Simulation summary

Q: What does r2SCAN+rVV10 give for orthorhombic BiLiSr [No. 62]?
A: The mean Bader charge (Li) is 0.86 e, the mean Bader charge (Sr) is 1.36 e and the mean Bader charge (Bi) is -2.22 e.

Q: What does r2SCAN+U give for monoclinic Tl2Co(SO4)2·6H2O [No. 14]?
A: The magnetisation is 0.10 T.

Task: estimate the r2SCAN+rVV10 shifted to the HSE06 gap result for monoclinic CsMoRbS4 [No. 11].
Answer: calculated onset above band gap 0.05 eV, onset of direct absorption at 10 per μm 2.81 eV, direct absorption at 589 nm 0.00 per μm and efficiency of an ideal solar cell 0.5 μm thick by direct absorption 10.2 %

Q: What does r2SCAN+rVV10 give for cubic Ca2FSr [No. 227]?
A: The unscreened plasma energy of free electrons is 2.65 eV, the lowest plasmon is 4.08 eV, the width of clear window above plasmon is 0.16 eV, the plasmonic quality −ε1/ε2 at 633 nm is 0.91, the sunlight absorbed by an opaque piece is 33 % and the daylight through a 10 nm film is 66 %.